First-principles data

formula	symmetry	method	result
K6O(PO4)Cl	F-43m	r²SCAN	mean Bader basin volume (K) 22.6 Å³; mean Bader basin volume (P) 3.0 Å³; mean Bader basin volume (O) 19.5 Å³; mean Bader basin volume (Cl) 47.8 Å³
Rb2NaIrH6	#225	r²SCAN	mean Bader basin volume (Rb) 25.8 Å³; mean Bader basin volume (Na) 10.9 Å³; mean Bader basin volume (Ir) 20.3 Å³; mean Bader basin volume (H) 10.0 Å³
Sc4CoGa	C2/c	r²SCAN	mean Bader basin volume (Sc) 14.9 Å³; mean Bader basin volume (Co) 26.0 Å³; mean Bader basin volume (Ga) 37.2 Å³
C7H3Cl2NO	#2	r2SCAN+rVV10	mean Bader basin volume (C) 9.6 Å³; mean Bader basin volume (H) 4.4 Å³; mean Bader basin volume (O) 16.1 Å³; mean Bader basin volume (N) 21.6 Å³; mean Bader basin volume (Cl) 28.7 Å³